Formula	Space group	Case	expt.	Theory	Result
Rb2CdZn2S4	C2/m	-	-	HSE06	cell length a 15.85 Å; lattice constant b 3.906 Å; c lattice constant 7.604 Å; ρ 4.032 g/cm³; average nearest-neighbour interatomic distance 2.615 Å; conventional unit cell angle β 108.4 degrees
Zn2SiO5	Cm	substitutional Al on the Zn site (Al(Zn)), 1 out of 8	-	HSE06	cell length a 7.925 Å; lattice constant b 10.96 Å; c lattice constant 5.079 Å; avg. dopant–NN distance (4 neighbors) 1.779 Å; change in average atomic volume 0.549 %
Ag2GeO3	Cmc21	-	-	r2SCAN	cell length a 9.830 Å; lattice constant b 6.787 Å; c lattice constant 5.142 Å; ρ 6.513 g/cm³; average nearest-neighbour interatomic distance 1.926 Å; shortest interatomic distance d_min 1.736 Å
Hf3RhCu2	-	(110) film, about 9 Å thick ({110} on the underlying cubic axes)	-	PBEsol	cell length a 4.613 Å; lattice constant b 9.324 Å; average nearest-neighbour interatomic distance 2.668 Å; thickness t measured between outermost atomic centres 7.054 Å
BeZn3Se4	P-43m	-	-	r2SCAN	cell length a 5.540 Å
K2UF6	P-62m	-	a = 6.54, c = 3.78 Å (β1)	PBEsol	cell length a 6.545 Å; c lattice constant 3.683 Å
Sc15MoN16	Im-3m	-	-	r2SCAN	cell length a 8.950 Å
NaLiInGaS4	C2	-	-	PBEsol	cell length a 8.434 Å; lattice constant b 10.47 Å; c lattice constant 5.964 Å; ρ 3.055 g/cm³; average nearest-neighbour interatomic distance 2.397 Å; mean Na–neighbor distance (4 nearest neighbors) 2.674 Å